Formula; Case; Method; Remark; Binding energy (positive if they attract) (La_Hf(-1) + Si_Hf(-2) → La_Hf–Si_Hf(-3)) [eV]
baddeleyite-type HfO2; La substitutional on Hf paired with a Si substitutional on Hf; r2SCAN; "some electrons of La_Hf–Si_Hf(-3) may be the host's own; some electrons of Si_Hf(-2) may be the host's own"; 0.03